First-principles data

| Compound | Symmetry | System | Theory | Remark | Result | experimental value |
|---|---|---|---|---|---|---|
| Ni3In4 | C2/m | (001) surface, 14.7 Å film | HSE06 | - | density of states within about 0.2 eV of the Fermi level 0.401 states/eV per atom | - |
| Li2Sn3PbCl10 | P1 | - | HSE06 | - | theoretical band gap 3.41 eV | - |
| FePtPdNi | I-4m2 | (100)-oriented surface, 3.8 Å film | HSE06 | - | density of states within about 0.2 eV of the Fermi level 0.360 states/eV per atom; spin polarisation near the Fermi level -29.86 %; largest spin moment on one atom 3.681 μB | - |
| arsenopyrite-type IrN2 | - | - | r2SCAN | - | volume 9.3 Å³/atom | - |
| FeBi2F8 | C2/m | - | HSE06 | - | energy of formation -2.48 eV/atom | - |
| Chevrel-phase Mo3Te4 | - | I atom occupying a Te lattice site (3-fold site), 1 in 16 | HSE06 | doubtful: it includes the strain energy of another functional's geometry | substitution energy -0.25 eV | - |
| UAs2 | P4/nmm | - | LDA | - | density of states within about 0.2 eV of the Fermi level 1.870 states/eV per atom; spin polarisation near the Fermi level 74.46 %; largest spin moment on one atom 1.164 μB | ordered moment 1.6 μB (tetragonal, for U, neutron diffraction) |
| Zr2NiGe2 | C2/m | Fe atom occupying a Ni lattice site, 1 in 6 | PBEsol | - | density of states within about 0.4 eV of the Fermi level 0.559 states/eV per atom | - |
| Pb2SnSeTe2 | P1 | neutral Te vacancy defect (site 2 of 4), 24-atom cell, from the pure elements | PET-MAD-S 1.6 (machine-learned potential) | - | defect formation energy 2.26 eV | - |
| MoRu6Al5 | Immm | Ag atom occupying a Ru lattice site (next to 7 Al and 1 Mo), 1 in 12 | r2SCAN | - | lattice constant a 4.274 Å; lattice constant b 6.021 Å; lattice constant c 12.76 Å; mean distance from the doped site to its 8 nearest neighbours 2.714 Å; change in volume per atom 1.198 % | - |
| Ga2Al3BAs6 | Pm | In substituting for Ga (site 2 of 2), 1 in 4 | r2SCAN | - | substitution energy 0.42 eV | - |
| Ta6FeGa2 | P-62m | - | PBEsol | - | energy of formation -0.21 eV/atom | - |
| CaIrInGa2Al | Pmma | - | r2SCAN+rVV10 | - | density of states within about 0.4 eV of the Fermi level 0.246 states/eV per atom | - |
| beta-Y2Si2O7 | - | Au atom occupying a Si lattice site, 1 in 6 | LDA | - | net spin moment of the cell 1 μB; largest spin moment on one atom 0.379 μB | - |
| URu2Si2 | I4/mmm | (100) surface, 8.2 Å film | LDA | not the ground state | work function 4.60 eV | - |
| Mn2FeCo | - | (11-20) surface slab, about 7 Å thick, with Ni for the outermost Mn | r2SCAN | doubtful | work function 4.13 eV | - |
| Ca2SnO4 | Pbam | C substituting for O (5-fold site), 1 in 32 | DD-r2SCANH | - | theoretical widest gap near the Fermi level 3.940 eV; theoretical gap between filled and empty levels 3.940 eV; net spin moment of the cell 2 μB; largest spin moment on one atom 1.252 μB | undoped Ca2SnO4 (Pbam): band gap 5.05 eV |
| LaCN2F | P21/m | - | PBEsol | - | volume 13.1 Å³/atom | - |
| Sr3Zn3SiGe2 | R32 | - | r2SCAN | - | density of states within about 0.4 eV of the Fermi level 0.303 states/eV per atom; shear modulus (Hill average) 38.76 GPa; Young's modulus (Hill average) 93.33 GPa; energy of mixing from SrZnSi and SrZnGe in the P-6m2 structure -0.301 meV/atom; Poisson's ratio (Hill average) 0.204; longitudinal speed of sound in a polycrystal 4.671 km/s | - |
| Ta3AsP2 | P-6m2 | - | MACE-MPA-0 (machine-learned potential) | without LO-TO splitting | top optical phonon 267 cm-1 | - |
| Sc2FeAg | P4/mmm | (110)-oriented surface, 6.6 Å film | WC | doubtful | work function 3.39 eV | - |
| AlSb | P42/mnm | (110) surface, 13.3 Å film | HSE06 | - | electron affinity 4.11 eV | AlSb (F-43m): electron affinity 3.65 eV (single crystal, (110) face, photoelectric threshold minus gap) |
| Sr2Cd2P3 | C2/m | - | PBEsol | - | volume 23.7 Å³/atom | - |
| V2MoMn | F-43m | (110)-oriented surface, 6.2 Å film | HSE06 | - | theoretical band gap 0.00 eV | - |
| YScN2 | C2/m | neutral Y vacancy defect (site 1 of 2), 32-atom cell, from the pure elements | r2SCAN | - | defect formation energy 9.41 eV | - |
| SrMg9Pd3 | P-1 | neutral Mg vacancy defect (next to 7 Mg and 3 Pd), 26-atom cell, from the pure elements | vdW-DF-cx | doubtful: it includes the strain energy of another functional's geometry | defect formation energy 1.11 eV | - |
| CaBiO2Cl | P21/m | (010) surface, 8.2 Å film | r2SCAN | - | electron affinity 2.45 eV | - |
| Nb4W3 | R-3m | (0001)-oriented surface, 19.4 Å film | r2SCAN | - | mean distance to the nearest neighbour 2.711 Å; distance between the film's outermost nuclei 17.99 Å; shortest distance between two atoms 2.490 Å | - |
| L12 NbRu3 | - | Sc atom occupying a Ru lattice site, 1 in 24 | PET-OMAD-S (machine-learned potential) | - | substitution energy -0.07 eV | - |
| Ba5B4O10F2 | C2/c | - | HSE06 | - | theoretical widest gap near the Fermi level 6.340 eV; theoretical gap between filled and empty levels 6.340 eV | - |
| Sr2Ir4ZnSn3 | P-4m2 | neutral Sr vacancy defect, 30-atom cell, from the pure elements | LDA | doubtful: it includes the strain energy of another functional's geometry | defect formation energy 4.75 eV | - |
| Ag6Ni2RhAu3 | Cmmm | - | PET-OMat-S (machine-learned potential) | - | shear modulus (Hill average) 32.56 GPa; Young's modulus (Hill average) 89.35 GPa; highest zone-centre vibration of the computed cell 199.3 cm⁻¹; energy of mixing from Ag2NiAu and Ag2RhAu in the P4/mmm structure 1.902 meV/atom; Poisson's ratio (Hill average) 0.372; longitudinal speed of sound in a polycrystal 3.594 km/s | - |